* GeSi4 [No. 119], at p = 1 GPa: DFT-LDA atomic volume 19.8 A^3/atom
* B3N2As [No. 155]: HSE06 hybrid DFT computed VBM–CBM gap 1.93 eV
* TiTaAlC [No. 164]: HSE06 hybrid DFT (remark: doubtful: it includes the strain energy of another functional's geometry) E_form -0.77 eV atom⁻¹
* Ru3InSi2 [No. 123]: DFT (PBEsol) average DOS within approximately ±0.2 eV of the Fermi level 0.523 states/eV per atom, Voigt–Reuss–Hill shear modulus 92.99 GPa, isotropic Young's modulus in the Voigt–Reuss–Hill (VRH) scheme 245.3 GPa, elastic constant C11 427.6 GPa, elastic constant C12 134.8 GPa, elastic constant C13 152.2 GPa
* Ir3CuAl4 [P4/mmm]: optPBE-vdW atomic volume 13.7 A^3/atom
* PtSBr2 [No. 11], -1% equibiaxial strain in (100): r2SCAN+rVV10 unit cell dimension a 7.656 Å, unit-cell parameter b 3.458 Å, c-axis lattice parameter 7.547 Å, density ρ 6.533 g/cm^3, mean nearest-neighbour (NN) spacing 2.331 Å, minimum distance from Pt to its nearest neighbors 2.280 Å
* LiSb3O4Cl2 [No. 38]: DD-RSH-CAM computed VBM–CBM gap 3.46 eV
* ZnCd2C3N6 [C2/m]: r2SCAN+D3(BJ)-ATM min. optical phonon freq. at Γ (imag. as negative) 85.58 1/cm, ⟨ε_∞⟩ 4.276, isotropically averaged refractive index n(λ → ∞) 2.068